First-principles data

According to r²SCAN+rVV10, the Cu3TaSe4(110)/ZnGeAs2(110) interface has an interfacial work of separation of 0.63 J/m² and an interface dipole potential of 1.60 eV. According to r²SCAN+U, Cu3 F12 K4 Pd1 [P42/mmc] has a principal EFG component Vzz at the K site of 0.70 ×10²¹ V/m², a ηQ(K) of 0.12, a modulus of the potassium nuclear quadrupole coupling e²Qq/h of 1.01 MHz and a highest K NQR frequency of 0.508 MHz. At the DFT-r2SCAN level, cubic Laves phase EuPt2 shows a principal EFG component Vzz at the Pt site of -24.4 ×10²¹ V/m² and a ηQ(Pt) of 0.00. According to r²SCAN+rVV10, the 193Ir nuclear gamma resonance (NGR) spectrum of Cl6 Co1 Ir1 Tl1 [C2] has an Ir quadrupole splitting of 0.29 mm/s, a principal EFG component Vzz at the Ir site of 1.89 ×10²¹ V/m² and a ηQ(Ir) of 0.17. At the r²SCAN+rVV10 level, Ge1 O1 Se1 [P21/c] (at 300 K) shows a κ-weighted median phonon group velocity for transport along the least conductive direction of 1.0 km/s and a median lifetime of phonons carrying heat along the worst-conducting direction of 12 ps. According to DFT-r2SCAN, Pd1 Pt5 [P4/mmm] has a stiffness coefficient c44 of 76.8 GPa. According to r²SCAN + SOC, Y2FeNiC [P4/mmm] has a Fe orbital moment for magnetization along the a axis of 0.025 μ_B. According to DFT-r2SCAN, NaHg2IO6 [R-3] has a modulus of the mercury nuclear quadrupole coupling e²Qq/h of 359 MHz, a highest Hg NQR frequency of 179 MHz, a principal EFG component Vzz at the I site of 0.27 ×10²¹ V/m², a modulus of the iodine nuclear quadrupole coupling e²Qq/h of 4.56 MHz and a highest I NQR frequency of 1.37 MHz. According to DFT-r2SCAN, Au1 Ni2 Y3 [P4/mmm] has a principal EFG component Vzz at the Au site of -4.75 ×10²¹ V/m², a ηQ(Au) of 0.00, a modulus of the gold nuclear quadrupole coupling e²Qq/h of 62.8 MHz and a highest Au NQR frequency of 31.4 MHz. According to DFT-r2SCAN, Ge6 La5 [Cmmm] has a Drude plasma energy ħΩ_p of 2.55 eV, a root-mean-square Fermi velocity of 3.50 ×10⁵ m/s, a ρ0λ product of 28.3 ×10⁻¹⁶ Ω m², a lowest free-carrier plasma energy of 1.38 eV, a maximum plasma frequency of 3.65 eV and a resistivity–mean free path product along the best axis of 14.3 ×10⁻¹⁶ Ω m². According to DFT-r2SCAN, the interface between a-Al0.8Si0.2O0.36N0.83 and InAlAs2 (remark: a learned potential made the glass; this method failed its lab check) has an insulator density of 3.029 g/cm3 and an ion-clamped dielectric constant of the insulator of 3.804. At the DD-RSH-CAM level, a H interstitial defect (H_{i}) in skutterudite Rh2Ge3Se3 shows a (+/-) level relative to the valence band maximum of 0.13 eV and a (+/-) level's depth below the conduction band minimum of 0.75 eV. At the r²SCAN+rVV10 level, MgSO3·6H2O [R3] shows a √⟨u²⟩ per Cartesian component for Mg at 0 K of 0.058 Å, a √⟨u²⟩ per Cartesian component for H at 0 K of 0.136 Å, a √⟨u²⟩ per Cartesian component for S at 0 K of 0.056 Å and a √⟨u²⟩ per Cartesian component for O at 0 K of 0.075 Å. At the r²SCAN+rVV10 with HSE06 band edges level, IrF3(01-12) deposited on trigonal SiO2(10-10) shows a VBO (IrF3 relative to SiO2) of 2.71 eV and a CBO (IrF3 relative to SiO2) of -1.92 eV. At the r²SCAN + SOC level, ZrMnAs [I4/mmm] shows a Mn orbital moment for magnetization along the c axis of 0.014 μ_B and a Mn orbital moment for magnetization along the a axis of 0.029 μ_B. At the r²SCAN + SOC level, La2ZrS5 [Pnma] shows a conductivity-to-relaxation-time ratio (undoped, a direction, 600 K) of 2.6e-06 ×10¹⁸ per Ω m s, an undoped electrical conductivity over relaxation time along the b axis at 600 K of 4.5e-06 ×10¹⁸ per Ω m s and a conductivity-to-relaxation-time ratio (undoped, c direction, 600 K) of 4.5e-06 ×10¹⁸ per Ω m s. According to DFT-r2SCAN, RuSi [P21/c] has a smallest principal Drude plasma energy ħω_p of 2.28 eV. At the HSE06 + SOC level, CaPtGe2 [Immm] shows a S (undoped, 300 K) of -4 μV/K and a S (undoped, 600 K) of -7 μV/K. According to DFT-r2SCAN, O24 P6 Sn3 W1 [R3] (at 300 K) has a lattice component of thermal conductivity (κl) of 1.4 W m⁻¹ K⁻¹, a κL (isotopically pure) of 1.4 W m⁻¹ K⁻¹, a polycrystalline lattice thermal conductivity (100 nm grain size) of 1.2 W m⁻¹ K⁻¹, a lattice contribution to the thermal diffusivity of 0.73 mm²/s and a heat-capacity-weighted relative anharmonic linewidth (% of phonon frequency) of 2.5. At the r²SCAN + SOC level, Co1 Ni2 Se2 [Ibam] shows a MAE density of 0.42 MJ/m³ and a magnetic anisotropy ΔE of 0.060 meV per magnetic atom. At the r²SCAN + SOC level, Co1 Pt1 V2 [P4/mmm] shows a MAE density of 0.77 MJ/m³ and a magnetic anisotropy ΔE of 0.25 meV per magnetic atom. According to DFT-r2SCAN, Mo1 Pd8 Pt2 [P-1] has a principal EFG component Vzz at the Pt site of 11.6 ×10²¹ V/m² and a ηQ(Pt) of 0.09. According to DFT-r2SCAN, the 193Ir nuclear gamma resonance (NGR) spectrum of Al1 Ir2 Sr2 [Immm] has an Ir quadrupole splitting of -4.83 mm/s, a principal EFG component Vzz at the Ir site of -31.0 ×10²¹ V/m² and a ηQ(Ir) of 0.27. According to r²SCAN + SOC, L10 MnGa [P4/mmm] has a MAE density of -0.58 MJ/m³ and a magnetic anisotropy ΔE of -0.10 meV per magnetic atom. Experiment gives MnGa (L1_0, P4/mmm) a magnetic anisotropy constant of 2.17 MJ/m³ (perpendicular anisotropy, highest reported value). According to GW (G₀W₀@r²SCAN), Cu1 La1 S2 Se1 Sr1 [Cmcm] has a calculated smallest direct gap of 2.69 eV, a calculated band gap including spin-orbit coupling of 2.59 eV and a calculated Eg^dir (with SOC) of 2.68 eV. At the r²SCAN + SOC level, p-type transport in Al3 C3 Y1 [P63/mmc] (remark: The undoped crystal's own electrons and holes change the coefficient by 10 μV/K or more up to 10¹⁸ per cm³ at 300 K, up to 10¹⁹ at 600 K and up to 10²⁰ at 900 K, and the second set's often at heavier doping and lower temperature too. Those values, of which some even have their sign reversed, hang on the gap, and on giving electrons and holes the same relaxation time. r2SCAN usually makes a gap too narrow. HSE06 gives these bands a gap of 0.60 eV) shows a max. power factor/τ (Seebeck magnitude ≥ 100 μV/K, T = 300 K) of 4.0 ×10¹⁰ W/(m K² s), a max. power factor/τ (Seebeck magnitude ≥ 100 μV/K, T = 600 K) of 12 ×10¹⁰ W/(m K² s) and a max. power factor/τ (Seebeck magnitude ≥ 100 μV/K, T = 900 K) of 29 ×10¹⁰ W/(m K² s). According to r²SCAN with HSE06 band edges, a native Sc interstitial (Sc_{i}) in thortveitite (Sc2Si2O7) [C2/m] (in the growth that favours it most) (remark: further charges may be stable) has a defect formation energy at mid-gap of 1.20 eV. At the r²SCAN + SOC level, Fe5 Pt1 [Cmmm] shows a Pt orbital moment for magnetization along the c axis of 0.120 μ_B and an orbital moment μL of Pt for b-axis magnetisation of 0.122 μ_B. At the r²SCAN+rVV10 level, Br2 Cl2 Ir1 [P2/m] shows a principal EFG component Vzz at the Ir site of -12.2 ×10²¹ V/m², a ηQ(Ir) of 0.08, a modulus of the iridium nuclear quadrupole coupling e²Qq/h of 241 MHz and a highest Ir NQR frequency of 120 MHz. At the r²SCAN+rVV10 level, F3 Nb1 O1 [Cmcm] shows a F a-axis RMS displacement at 298 K of 0.123 Å, a u_rms(F) along b at 298 K of 0.122 Å and a 298 K rms displacement ⟨u_c²⟩^(1/2) of fluorine atoms of 0.131 Å. At the r²SCAN+rVV10 with HSE06 band edges level, Ta2Se3(10-1)/rhombohedral GeTe(11-20) (remark: this method failed a lab check: a barrier's change between two metals on one substrate) shows a p-type Schottky barrier of 0.13 eV. At the HSE06 + SOC level, As1 Ca1 N1 Sr2 [Imma] shows a conductivity-to-relaxation-time ratio (undoped, a direction, 600 K) of 9.4e-05 ×10¹⁸ per Ω m s, a conductivity-to-relaxation-time ratio (undoped, a direction, 900 K) of 0.0058 ×10¹⁸ per Ω m s, an undoped electrical conductivity over relaxation time along the b axis at 600 K of 3.5e-05 ×10¹⁸ per Ω m s, an undoped electrical conductivity over relaxation time along the b axis at 900 K of 0.0025 ×10¹⁸ per Ω m s, a conductivity-to-relaxation-time ratio (undoped, c direction, 600 K) of 6.2e-05 ×10¹⁸ per Ω m s and a conductivity-to-relaxation-time ratio (undoped, c direction, 900 K) of 0.0042 ×10¹⁸ per Ω m s.